At the r²SCAN+rVV10 level, Bi3Al5O12 (space group Ia-3d) shows a formation energy of -2.6 eV/atom. At the r²SCAN+D4 level, GaSiTe (space group R-3m) shows a formation energy of -0.3 eV/atom. At the r²SCAN+rVV10 level, Sr2CuSiI (space group P63/mmc) shows a formation energy of -1.0 eV/atom. According to r²SCAN+U, MnTi2O6 (space group P42/mnm) has a formation energy of -2.8 eV/atom.